DFT results

Rh7Ag2In8 (I4/mmm), gap: HSE06
functional: PBEsol, with independent particles
thickness for OD 3 at 193 nm: 49 nm
film refractive index at 193 nm: 2.22
193 nm k value of the film: 2.12

Ni3P (P-3c1), gap: HSE06
functional: r2SCAN, with independent particles
thickness for OD 3 at 193 nm: 72 nm
film refractive index at 193 nm: 2.02
193 nm k value of the film: 1.47

intermetallic Sc4Hf2Tc3Al3 (P-3m1), gap: HSE06
functional: r2SCAN, with independent particles
thickness for OD 3 at 193 nm: 49 nm
film refractive index at 193 nm: 1.22
193 nm k value of the film: 2.27

Ni3Sc12N12H2 (Immm), gap: HSE06
functional: r2SCAN, with independent particles
thickness for OD 3 at 193 nm: 68 nm
film refractive index at 193 nm: 2.23
193 nm k value of the film: 1.53

La3RuN5 (lanthanum ruthenium nitride) (P4/ncc), gap: HSE06
functional: r2SCAN+rVV10, with independent particles
thickness for OD 3 at 193 nm: 63 nm
film refractive index at 193 nm: 2.10
193 nm k value of the film: 1.67

intermetallic Re2IrAl2 (I4/mmm), gap: HSE06
functional: PBEsol, with independent particles
thickness for OD 3 at 193 nm: 46 nm
film refractive index at 193 nm: 1.93
193 nm k value of the film: 2.30

intermetallic LiPtIn2 (Fm-3m), gap: HSE06
functional: r2SCAN, with independent particles
thickness for OD 3 at 193 nm: 50 nm
film refractive index at 193 nm: 1.51
193 nm k value of the film: 2.18

HfIr6InB (hafnium iridium indium boride) (F-43m), gap: HSE06
functional: PBEsol, with independent particles
thickness for OD 3 at 193 nm: 50 nm
film refractive index at 193 nm: 1.91
193 nm k value of the film: 2.14

SiSeS (P3221), gap: HSE06
functional: r2SCAN with the gap of HSE06, with independent particles
thickness for OD 3 at 193 nm: 90 nm
film refractive index at 193 nm: 2.24
193 nm k value of the film: 1.15

MoO3 (molybdenum oxide) (R3c), gap: HSE06
functional: r2SCAN+U with the gap of HSE06, with independent particles
thickness for OD 3 at 193 nm: 53 nm
film refractive index at 193 nm: 1.40
193 nm k value of the film: 2.06

CsFeF6 (cesium iron fluoride) (R-3), gap: HSE06
functional: r2SCAN+U with the gap of HSE06, with independent particles
thickness for OD 3 at 193 nm: 90 nm
film refractive index at 193 nm: 2.17
193 nm k value of the film: 1.16

Co4Mn19S14 (cobalt manganese sulfide) (P-4m2), gap: HSE06
functional: r2SCAN, with independent particles
thickness for OD 3 at 193 nm: 87 nm
film refractive index at 193 nm: 1.96
193 nm k value of the film: 1.22